1. Hf4TiCN4 (space group I4/m): r²SCAN density of states within about 0.4 eV of the Fermi level 0.322 states/eV per atom
2. Pt<sub>3</sub>Cu<sub>2</sub>Al<sub>10</sub> (space group C2/m, no. 12), neutral missing Cu atom, supercell of 45 atoms: GGA-PBEsol density of states within about 0.4 eV of the Fermi level 0.359 states/eV per atom
3. rock-salt ZrN (space group Fm-3m), In substituting for Zr, 1 in 16: GGA-PBEsol density of states within about 0.4 eV of the Fermi level 0.300 states/eV per atom
4. LaScIn (space group P4/nmm, no. 129): r²SCAN density of states within about 0.4 eV of the Fermi level 1.151 states/eV per atom
5. ordered TiPtS<sub>1.5</sub>Se<sub>2.5</sub> (space group Pm, no. 6): GFN1-xTB (tight binding) density of states within about 0.4 eV of the Fermi level 0.962 states/eV per atom
6. YSc<sub>2</sub>RhAl<sub>3</sub>Si<sub>2</sub> (space group Amm2, no. 38), neutral missing Si atom, supercell of 36 atoms: r2SCAN+D3(BJ)+SOC density of states within about 0.4 eV of the Fermi level 0.363 states/eV per atom
7. Sn<sub>3</sub>Ge<sub>9</sub>Si<sub>2</sub> (space group P1, no. 1), neutral missing Si atom (site 2 of 2), supercell of 28 atoms: GGA-PBEsol density of states within about 0.4 eV of the Fermi level 0.215 states/eV per atom
8. Ti<sub>2</sub>Zr<sub>2</sub>MoC<sub>5</sub> (space group R3m, no. 160): HSEsol density of states within about 0.4 eV of the Fermi level 0.183 states/eV per atom
9. HfZrAsP (space group P-6m2): HSE density of states within about 0.4 eV of the Fermi level 0.229 states/eV per atom
10. SrHfCu<sub>4</sub>Al<sub>2</sub> (space group P-6m2, no. 187): TM density of states within about 0.4 eV of the Fermi level 0.475 states/eV per atom
11. LiSr<sub>3</sub>IrO<sub>6</sub> (space group R-3c, no. 167), Na incorporated on the Sr sublattice, 1-in-12 replacement: GGA-PBEsol density of states within about 0.4 eV of the Fermi level 0.379 states/eV per atom, spin polarisation near the Fermi level -42.76 %, net spin moment of the cell 8.976 μB, largest spin moment on one atom 0.998 μB
12. CaMg<sub>2</sub>Cu<sub>4</sub> (space group I4/mcm, no. 140): EV93 density of states within about 0.4 eV of the Fermi level 0.421 states/eV per atom